Calculated properties

Compound	Space group	Case	Functional	Remark	Result	expt.
Co4VGe	Pmc21	-	DFT (PBEsol)	-	density of states within about 0.4 eV of the Fermi level 0.985 states/eV per atom; spin polarisation near the Fermi level -14.85 %	-
AlIrCo	F$\bar{4}$3m	magnetic ordering: UUD	v2-sregTM	-	density of states within about 0.4 eV of the Fermi level 0.614 states/eV per atom; spin polarisation near the Fermi level -20.64 %; largest spin moment on one atom 1.860 μB	-
Al$_{12}$Pt$_3$Co	P4/mmm	biaxial ε$_∥$ = -0.75%, (001) plane	MS1	-	density of states within about 0.4 eV of the Fermi level 0.393 states/eV per atom; energy relative to the unstrained cell 1.493 meV/atom; mean in-plane stress, positive in tension -2.178 GPa	-
ordered Ge$_{2.5}$Si$_{1.5}$C$_3$	Cm	biaxial ε$_∥$ = -2%, (001) plane	GFN1-xTB (tight binding)	-	density of states within about 0.4 eV of the Fermi level 0.136 states/eV per atom	-
Co13Ir3	P4/mmm	-	DFT (PBEsol)	doubtful: it relaxed to a cell whose proportions differ from the given one's by over 8%	density of states within about 0.4 eV of the Fermi level 1.436 states/eV per atom; spin polarisation near the Fermi level -62.66 %; largest spin moment on one atom 1.881 μB	-
CdAl$_7$Ir$_2$Ba$_2$	P2/m	-	DFT-LDA	-	density of states within about 0.4 eV of the Fermi level 0.433 states/eV per atom	-
La$_2$SbSe	Fd$\bar{3}$m	-	DFT (PBEsol)	-	density of states within about 0.4 eV of the Fermi level 0.448 states/eV per atom; energy relative to the R-3m order -0.813 meV/atom	-
NbV3Rh12	Im-3m	-	r2SCAN meta-GGA	-	density of states within about 0.4 eV of the Fermi level 0.655 states/eV per atom	-
TaW4MoAs6	P3m1	+1.6% uniaxial strain along [0001]	WC	-	density of states within about 0.4 eV of the Fermi level 1.019 states/eV per atom	-
Pb$_3$Ti$_5$	P6$_3$/mcm	+1.2% uniaxial deformation along [0001]	rSCAN	-	density of states within about 0.4 eV of the Fermi level 0.975 states/eV per atom	-
V2Sn3Se10	P-3m1	at 2 GPa	r2SCAN meta-GGA	-	density of states within about 0.4 eV of the Fermi level 0.386 states/eV per atom; spin polarisation near the Fermi level 72.97 %; largest spin moment on one atom 1.583 μB	-
BiNdSbO$_4$I	I4/mmm	-	PBEsol+SOC	-	density of states within about 0.4 eV of the Fermi level 0.613 states/eV per atom; largest spin moment on one atom 2.761 μB; largest orbital moment on one atom, in size 1.841 μB	-
NbVF6	I4/mmm	-	DFT (PBEsol)	-	density of states within about 0.4 eV of the Fermi level 0.514 states/eV per atom; largest spin moment on one atom 2.236 μB	-
Ni2Pd4Cu3In3	P3m1	at 6 GPa	AM05	doubtful: the average over energy may be far from the value at the Fermi level itself, and can even change the other way	density of states within about 0.4 eV of the Fermi level 0.549 states/eV per atom	-
As4S3	R-3m	-	r2SCAN+D3(BJ)	-	density of states within about 0.4 eV of the Fermi level 0.086 states/eV per atom	-
CrN	I4/mmm	-	r2SCAN+SOC	-	density of states within about 0.4 eV of the Fermi level 0.178 states/eV per atom; largest spin moment on one atom 2.579 μB; largest orbital moment on one atom, in size 0.022 μB	CrN (NaCl type): ordered moment 2.4 μB (for Cr, low temperature, neutron diffraction)
HgSrBaGe	F$\bar{4}$3m	-	MS-B86bl	-	density of states within about 0.4 eV of the Fermi level 0.220 states/eV per atom	-
Ru$_7$Mo$_6$	R$\bar{3}$m	in the unit cell of Mo$_6$Co$_7$	optB88-vdW	-	density of states within about 0.4 eV of the Fermi level 0.927 states/eV per atom	-
PdZn$_3$Au$_{10}$W$_2$	Amm2	-1.5% biaxial (001) strain at constant perpendicular cell length	BEEF-vdW	-	density of states within about 0.4 eV of the Fermi level 0.485 states/eV per atom	-
dhcp Co	P63/mmc	no spin	rMS-RPBEl	-	density of states within about 0.4 eV of the Fermi level 2.084 states/eV per atom	-
MoWAl10	P312	-	DFT (PBEsol)	-	density of states within about 0.4 eV of the Fermi level 0.191 states/eV per atom; shear modulus (Hill average) 101.8 GPa; Young's modulus (Hill average) 242.2 GPa; elastic constant C11 249.7 GPa; elastic constant C12 67.31 GPa; elastic constant C13 61.79 GPa	-
Sn$_3$Cu$_3$Pd$_4$Ni$_2$	P3m1	in the unit cell of Ni$_2$Ag$_4$Cu$_3$Sn$_3$	DFT (PBEsol)	-	density of states within about 0.4 eV of the Fermi level 0.554 states/eV per atom	-
TiSnSe$_4$	P$\bar{4}$2c	-	DFT (PBEsol)	-	density of states within about 0.4 eV of the Fermi level 0.258 states/eV per atom	-
Ru$_2$Ni$_4$CoSi$_4$	P3m1	-	DFT (PBEsol)	-	density of states within about 0.4 eV of the Fermi level 0.747 states/eV per atom	-